Computed values

When Mg2Ga2Te2S3 (P-3m1) is calculated with GW (G₀W₀@r2SCAN), the theoretical band gap is 2.50 eV.

When IrTa(PO4)3 (P1) is calculated with HSE, the theoretical band gap is 1.67 eV.